clean (110) surface of tungsten, reaction Hf(NEtMe)4 → Hf(NEtMe)3* + NEtMe* (Hf(NEtMe)4 = tetrakis(ethylmethylamido)hafnium) at a full inhibitor layer of butanethiol (bound by BuSH → C4H9S* + ½ H2; 6.1 per nm²), less one molecule per cell,, slab cell with a surface area of 1.48 nm²; optB88-vdW//r²SCAN+rVV10 (remark: not checked against measurements; from a constrained structure, not a true saddle; the reference layer relaxed to a lower form); transition-state energy (relative to the separated reactants): 6.18 eV; activation barrier (from the adsorbed state): 7.14 eV; shift of the transition-state energy by the inhibitor (inhibited less uninhibited surface, each at its best site): 8.86 eV
clean (0001) surface of ruthenium, reaction Hf(NMe2)4 → C8H23HfN4* + H* (by C-H scission; Hf(NMe2)4 = tetrakis(dimethylamido)hafnium) at a full inhibitor layer of diethyl disulfide (bound by Et2S2 → 2 C2H5S*; 2.5 per nm²), slab cell with a surface area of 1.57 nm²; optB88-vdW//r²SCAN+rVV10 (remark: not checked against measurements; the inhibitors move aside, over an unknown barrier); transition-state energy (relative to the separated reactants): 0.36 eV; activation barrier (from the adsorbed state): 1.24 eV; shift of the transition-state energy by the inhibitor (inhibited less uninhibited surface, each at its best site): 3.08 eV; reaction energy (from the separated reactants to the adsorbed products): 0.15 eV
a-HfO2 (6.7 OH/nm²), reaction O-[C3H9Si]* + GaMe3 → O-GaMe2* + [C3H9Si]Me (GaMe3 = trimethylgallium) at a full inhibitor layer of (dimethylamino)trimethylsilane (bound by SiMe3(NMe2) + H* → SiC3H9* + C2H7N; 2.5 per nm²), less one molecule per cell,, slab cell with a surface area of 1.19 nm²; ωB97M-V//r²SCAN+rVV10 (remark: not checked against measurements; one patch of a glass that a learned potential made); transition-state energy (relative to the separated reactants): 1.27 eV; activation barrier (from the adsorbed state): 2.41 eV; reaction energy (from the separated reactants to the adsorbed products): -0.20 eV; reaction energy (from the separated reactants to the separated products): 0.30 eV
bare TiN(100), reaction [C6H6N]* + Ru(acac)2(CO)2 → [C6H6N]Ru(acac)2(CO)* + CO (Ru(acac)2(CO)2 = bis(acetylacetonato)dicarbonylruthenium) at a full inhibitor layer of aniline (bound by aniline → C6H6N* + ½ H2; 4.5 per nm²), 1.78 nm² cell; rev-vdW-DF2//r²SCAN+rVV10 (remark: not checked against measurements; from a constrained structure, not a true saddle); transition-state energy (relative to the separated reactants): 5.87 eV; activation barrier (from the adsorbed state): 6.40 eV
clean (111) surface of copper, reaction HfCl4 → HfCl3* + Cl* at a full inhibitor layer of phenol (bound by phenol → C6H5O* + ½ H2; 4.7 per nm²), less one molecule per cell,, slab cell with a surface area of 1.48 nm²; r²SCAN+rVV10 (remark: not checked against measurements; from a constrained structure, not a true saddle; the inhibitors move aside, over an unknown barrier); transition-state energy (relative to the separated reactants): -0.47 eV; activation barrier (from the adsorbed state): 0.49 eV; shift of the transition-state energy by the inhibitor (inhibited less uninhibited surface, each at its best site): 0.64 eV
a-SiO2 (4.1 OH/nm²), reaction O-[C3H9Si]* + Si(NCO)4 → O-Si(NCO)3* + [C3H9Si]NCO at a full inhibitor layer of (dimethylamino)trimethylsilane (bound by SiMe3(NMe2) + H* → SiC3H9* + C2H7N; 2.8 per nm²), less one molecule per cell,, slab cell with a surface area of 1.45 nm²; ωB97M-V//r²SCAN+rVV10 (remark: not checked against measurements; one patch of a glass that a learned potential made; the slab has a lower form); transition-state energy (relative to the separated reactants): 1.41 eV; activation barrier (from the adsorbed state): 2.38 eV; reaction energy (from the separated reactants to the adsorbed products): -0.71 eV; reaction energy (from the separated reactants to the separated products): -0.17 eV